Calculated properties

- CaY8 [I4/mmm]: PET-MAD-S 1.6 (machine-learned potential) bulk modulus B 33 GPa
- AgHf2S4 [Fd-3m]: HISS bulk modulus B 86 GPa
- Ca3In2As4 [C2/m]: PET-OMat-S (machine-learned potential) bulk modulus B 34 GPa
- ZnTiHf3 [Cmcm]: PET-MAD-S 1.6 (machine-learned potential) bulk modulus B 96 GPa